DFT results

Ca2WO5 in P21/c, hole-type charge carriers by HSE06 + spin-orbit coupling -> thermoelectric power (TEP) at 600 K with doping of 1e+18 per cubic centimetre 749 uV/K, thermoelectric power (TEP) at 600 K with doping of 1e+19 per cubic centimetre 551 uV/K, thermoelectric power (TEP) at 600 K with doping of 1e+20 per cubic centimetre 354 uV/K, thermoelectric power (TEP) at 600 K with doping of 1e+21 per cubic centimetre 168 uV/K
YP3O9 in Cc, free carriers (electrons) by r2SCAN + spin-orbit coupling -> thermoelectric power (TEP) at 600 K with doping of 1e+18 per cubic centimetre -509 uV/K, thermoelectric power (TEP) at 600 K with doping of 1e+19 per cubic centimetre -313 uV/K, thermoelectric power (TEP) at 600 K with doping of 1e+20 per cubic centimetre -135 uV/K
YbMgGa4 in P-6m2, free carriers (electrons) by r2SCAN + spin-orbit coupling (remark: The undoped crystal's own electrons and holes change the coefficient by 10 μV/K or more up to 10²¹ per cm³ at 300 K, up to 10²¹ at 600 K and up to 10²¹ at 900 K, and the second set's often at heavier doping and lower temperature too. Those values hang on the overlap, and on giving electrons and holes the same relaxation time. r2SCAN can close a real gap. HSE06 gives these bands no gap) -> thermoelectric power (TEP) at 600 K with doping of 1e+18 per cubic centimetre -54 uV/K, thermoelectric power (TEP) at 600 K with doping of 1e+19 per cubic centimetre -54 uV/K, thermoelectric power (TEP) at 600 K with doping of 1e+20 per cubic centimetre -53 uV/K, thermoelectric power (TEP) at 600 K with doping of 1e+21 per cubic centimetre -46 uV/K
Ge3SiO8 in P3221, hole-type charge carriers by r2SCAN + spin-orbit coupling (remark: The holes are so heavy that they may hop rather than move in bands, which the calculation assumes) -> thermoelectric power (TEP) at 600 K with doping of 1e+18 per cubic centimetre 868 uV/K, thermoelectric power (TEP) at 600 K with doping of 1e+19 per cubic centimetre 670 uV/K, thermoelectric power (TEP) at 600 K with doping of 1e+20 per cubic centimetre 472 uV/K, thermoelectric power (TEP) at 600 K with doping of 1e+21 per cubic centimetre 274 uV/K
alpha-TiNBr in Pmmn, holes by r2SCAN + spin-orbit coupling (remark: The undoped crystal's own electrons and holes change the coefficient by 10 μV/K or more up to 10¹⁸ per cm³ at 900 K, and the second set's often at heavier doping and lower temperature too. Those values hang on the gap, and on giving electrons and holes the same relaxation time. r2SCAN usually makes a gap too narrow. HSE06 gives these bands a gap of 1.61 eV) -> thermoelectric power (TEP) at 600 K with doping of 1e+18 per cubic centimetre 538 uV/K, thermoelectric power (TEP) at 600 K with doping of 1e+19 per cubic centimetre 341 uV/K, thermoelectric power (TEP) at 600 K with doping of 1e+20 per cubic centimetre 150 uV/K, thermoelectric power (TEP) at 600 K with doping of 1e+21 per cubic centimetre 49 uV/K
Ca3SeO6 in R-3, hole-type charge carriers by HSE06 + spin-orbit coupling -> thermoelectric power (TEP) at 600 K with doping of 1e+18 per cubic centimetre 818 uV/K, thermoelectric power (TEP) at 600 K with doping of 1e+19 per cubic centimetre 620 uV/K, thermoelectric power (TEP) at 600 K with doping of 1e+20 per cubic centimetre 422 uV/K, thermoelectric power (TEP) at 600 K with doping of 1e+21 per cubic centimetre 225 uV/K
Tl2C2O4 in P21/c, hole-type charge carriers by r2SCAN + spin-orbit coupling -> thermoelectric power (TEP) at 600 K with doping of 1e+18 per cubic centimetre 760 uV/K, thermoelectric power (TEP) at 600 K with doping of 1e+19 per cubic centimetre 562 uV/K, thermoelectric power (TEP) at 600 K with doping of 1e+20 per cubic centimetre 365 uV/K, thermoelectric power (TEP) at 600 K with doping of 1e+21 per cubic centimetre 175 uV/K
Ag2Ga2Te3Se in C2, free carriers (electrons) by r2SCAN + spin-orbit coupling (remark: The undoped crystal's own electrons and holes change the coefficient by 10 μV/K or more up to 10¹⁸ per cm³ at 900 K, and the second set's often at heavier doping and lower temperature too. Those values hang on the gap, and on giving electrons and holes the same relaxation time. r2SCAN usually makes a gap too narrow. HSE06 gives these bands a gap of 1.11 eV) -> thermoelectric power (TEP) at 600 K with doping of 1e+18 per cubic centimetre -280 uV/K, thermoelectric power (TEP) at 600 K with doping of 1e+19 per cubic centimetre -119 uV/K, thermoelectric power (TEP) at 600 K with doping of 1e+20 per cubic centimetre -60 uV/K
tetragonal NdVO4, free carriers (electrons) by HSE06 -> thermoelectric power (TEP) at 600 K with doping of 1e+18 per cubic centimetre -590 uV/K, thermoelectric power (TEP) at 600 K with doping of 1e+19 per cubic centimetre -393 uV/K, thermoelectric power (TEP) at 600 K with doping of 1e+20 per cubic centimetre -203 uV/K, thermoelectric power (TEP) at 600 K with doping of 1e+21 per cubic centimetre -65 uV/K
As2Se2S in R-3m, free carriers (electrons) by r2SCAN + spin-orbit coupling (remark: The undoped crystal's own electrons and holes change the coefficient by 10 μV/K or more up to 10¹⁸ per cm³ at 600 K and up to 10¹⁹ at 900 K, and the second set's often at heavier doping and lower temperature too. Those values hang on the gap, and on giving electrons and holes the same relaxation time. r2SCAN usually makes a gap too narrow. HSE06 gives these bands a gap of 0.80 eV) -> thermoelectric power (TEP) at 600 K with doping of 1e+18 per cubic centimetre -478 uV/K, thermoelectric power (TEP) at 600 K with doping of 1e+19 per cubic centimetre -313 uV/K, thermoelectric power (TEP) at 600 K with doping of 1e+20 per cubic centimetre -168 uV/K, thermoelectric power (TEP) at 600 K with doping of 1e+21 per cubic centimetre -76 uV/K
Ba3Ge2B6O16 in P-1, free carriers (electrons) by HSE06 + spin-orbit coupling -> thermoelectric power (TEP) at 600 K with doping of 1e+18 per cubic centimetre -522 uV/K, thermoelectric power (TEP) at 600 K with doping of 1e+19 per cubic centimetre -326 uV/K, thermoelectric power (TEP) at 600 K with doping of 1e+20 per cubic centimetre -146 uV/K, thermoelectric power (TEP) at 600 K with doping of 1e+21 per cubic centimetre -32 uV/K
BaMgGe in P4/nmm, holes by HSE06 + spin-orbit coupling -> thermoelectric power (TEP) at 600 K with doping of 1e+18 per cubic centimetre 25 uV/K, thermoelectric power (TEP) at 600 K with doping of 1e+19 per cubic centimetre 26 uV/K, thermoelectric power (TEP) at 600 K with doping of 1e+20 per cubic centimetre 33 uV/K, thermoelectric power (TEP) at 600 K with doping of 1e+21 per cubic centimetre 34 uV/K
Cs2HfI6 in Fm-3m, holes by r2SCAN + spin-orbit coupling -> thermoelectric power (TEP) at 600 K with doping of 1e+18 per cubic centimetre 713 uV/K, thermoelectric power (TEP) at 600 K with doping of 1e+19 per cubic centimetre 515 uV/K, thermoelectric power (TEP) at 600 K with doping of 1e+20 per cubic centimetre 322 uV/K, thermoelectric power (TEP) at 600 K with doping of 1e+21 per cubic centimetre 153 uV/K
InB5O8(OH)2 in C2, free carriers (electrons) by HSE06 + spin-orbit coupling -> thermoelectric power (TEP) at 600 K with doping of 1e+18 per cubic centimetre -621 uV/K, thermoelectric power (TEP) at 600 K with doping of 1e+19 per cubic centimetre -423 uV/K, thermoelectric power (TEP) at 600 K with doping of 1e+20 per cubic centimetre -232 uV/K, thermoelectric power (TEP) at 600 K with doping of 1e+21 per cubic centimetre -76 uV/K
Pd3P2Se6S2 in P-3m1, hole-type charge carriers by HSE06 + spin-orbit coupling -> thermoelectric power (TEP) at 600 K with doping of 1e+18 per cubic centimetre 744 uV/K, thermoelectric power (TEP) at 600 K with doping of 1e+19 per cubic centimetre 546 uV/K, thermoelectric power (TEP) at 600 K with doping of 1e+20 per cubic centimetre 348 uV/K, thermoelectric power (TEP) at 600 K with doping of 1e+21 per cubic centimetre 152 uV/K
Ba2ScO3F in I4mm, electrons by r2SCAN + spin-orbit coupling -> thermoelectric power (TEP) at 600 K with doping of 1e+18 per cubic centimetre -510 uV/K, thermoelectric power (TEP) at 600 K with doping of 1e+19 per cubic centimetre -314 uV/K, thermoelectric power (TEP) at 600 K with doping of 1e+20 per cubic centimetre -136 uV/K, thermoelectric power (TEP) at 600 K with doping of 1e+21 per cubic centimetre -50 uV/K